formula; case; functional; remark; result
antiparallel bilayer of H-WTe2 on PtS2 in AbC CbC stacking; sites labeled bottom to top, uppercase for anions and lowercase for cations, strained to the same lattice parameter; rev-vdW-DF2; not checked against measurements; potential step ΔV (upper minus lower vacuum) 191.5 mV
bilayer of BiTeCl (Te-Bi-Cl from the bottom) midway between AbC AcB and AbC BaC stacking; stacking listed bottom to top, anions in uppercase; rev-vdW-DF2; not checked against measurements; potential step ΔV (upper minus lower vacuum) -1949.1 mV
a bilayer of WSSe (Se-W-S from the bottom) on WSSe (S-W-Se from the bottom) in AbA BcB stacking; at +4% biaxial strain, sites lettered from the bottom, anions in capitals; optB86b-vdW; not checked against measurements; "potential step ΔV (upper minus lower vacuum) -53.1 mV; interlayer shear mode of rigid layers 16.0 cm-1; interlayer breathing mode of rigid layers 26.9 cm-1; splitting between the two highest valence bands at K 64 meV; site-averaged interlayer electrostatic potential difference φ_upper − φ_lower -52.0 mV"
α-In2Se3-like Al2Te3 homobilayer in AbBcA BaCcB registry (bottom layer tetrahedral side down, top layer tetrahedral side up); stacking listed bottom to top, anions in uppercase; optB86b-vdW; not checked against measurements; "potential step ΔV (upper minus lower vacuum) 54.6 mV; interlayer shear mode of rigid layers 12.4 cm-1; interlayer breathing mode of rigid layers 21.2 cm-1; site-averaged interlayer electrostatic potential difference φ_upper − φ_lower 49.9 mV"
a bilayer of GaSe-type Ga2SSe (S-Ga-Ga-Se from the bottom) on GaS in AbbA CbbC stacking; sites lettered from the bottom, anions in capitals, strained to a common lattice; rev-vdW-DF2; not checked against measurements; "potential step ΔV (upper minus lower vacuum) 248.5 mV; interlayer shear mode of rigid layers 16.3 cm-1; interlayer breathing mode of rigid layers 27.6 cm-1"
a bilayer of PtSSe (Se-Pt-S from the bottom) on GaS in AbbA AcB stacking; sites lettered from the bottom, anions in capitals, strained to a common lattice; HSE06-D3(BJ) on r2SCAN+rVV10 geometries; not checked against measurements; potential step ΔV (upper minus lower vacuum) -817.3 mV
bilayer of boron phosphide on MoSSe (Se-Mo-S from the bottom) in AbA Ab stacking; sites labeled bottom to top, uppercase for anions and lowercase for cations, strained to the same lattice parameter; rev-vdW-DF2; not checked against measurements; potential step ΔV (upper minus lower vacuum) -593.7 mV
bilayer of ZrSSe (S-Zr-Se from the bottom) midway between AbC AbC and AbC BcA stacking; stacking listed bottom to top, anions in uppercase; optB86b-vdW; not checked against measurements; potential step ΔV (upper minus lower vacuum) -78.0 mV